Computed values

tetragonal CoAlSi (P4/nmm) was studied in DFT-r2SCAN, where its net moment equals 0.00 μB per atom. orthorhombic KCaH₃ (Pnma) was studied in r²SCAN+rVV10, where its net moment equals 0.00 μB per atom. rhombohedral Ba₂Mg₃Cd (R3̄m) was studied in r²SCAN+rVV10, where its net moment equals 0.00 μB per atom. SrCdO2 (I41/amd) was studied in DFT-HSE06, where its net moment equals 0.00 μB per atom. Within r²SCAN+U, orthorhombic K₂NiF₅ (P2₁2₁2₁) (remark: the magnetic order is undecided) is found to have a net moment of 0.00 μB per atom. orthorhombic CaYNiH₅ (Ama2) was studied in DFT-r2SCAN, where its net moment equals 0.00 μB per atom. Within DFT-r2SCAN, orthorhombic TlP₂ON₃ (Ima2) is found to have a net moment of 0.00 μB per atom. Within r²SCAN+rVV10, rhombohedral Sc₂BiAs (R3̄m) is found to have a net moment of 0.00 μB per atom. Within DFT-r2SCAN, tetragonal Mg₂NiPtSn₂ (P4̄m2) is found to have a net moment of 0.00 μB per atom. Within r²SCAN+rVV10, orthorhombic RbCl₃ (Pnnm) is found to have a net moment of 0.00 μB per atom. hexagonal AgTiO(BO₃) (P6₃) was studied in DFT-r2SCAN, where its net moment equals 0.00 μB per atom. Within r²SCAN+rVV10, tetragonal Ca₃SnF₄ (P4/mmm) is found to have a net moment of 0.00 μB per atom. orthorhombic Sr₂HfTe₄ (Pbam) was studied in r²SCAN+rVV10, where its net moment equals 0.00 μB per atom. orthorhombic TiBeB (Imma) was studied in r²SCAN+rVV10, where its net moment equals 0.00 μB per atom. hexagonal Rb₆HgTe₄ (P6₃mc) was studied in r²SCAN+rVV10, where its net moment equals 0.00 μB per atom. Within r²SCAN+rVV10, CsCuCdTe2 (I-4m2) is found to have a net moment of 0.00 μB per atom. Within DFT-HSE06, monoclinic NaLaPdO₃ (C2/m) is found to have a net moment of 0.00 μB per atom. Within DFT-r2SCAN, orthorhombic potassium oxalate (K₂C₂O₄) (Cmmm) is found to have a net moment of 0.00 μB per atom. tetragonal BaRhN (P4/mmm) was studied in PBE+D3, where its net moment equals 0.00 μB per atom. Within r²SCAN+rVV10, Ba7Ga4Sb9 (Pmmn) is found to have a net moment of 0.00 μB per atom. Within r²SCAN+rVV10, cubic cesium antimonide (Fm3̄m) is found to have a net moment of 0.00 μB per atom. KCaBi (P4/nmm) was studied in r²SCAN+rVV10, where its net moment equals 0.00 μB per atom. Within DFT-r2SCAN, MgCo2B2 (I4/mmm) is found to have a net moment of 0.00 μB per atom. Within DFT-PBEsol, tetragonal IrGa₃ (P4₂/mnm) is found to have a net moment of 0.00 μB per atom.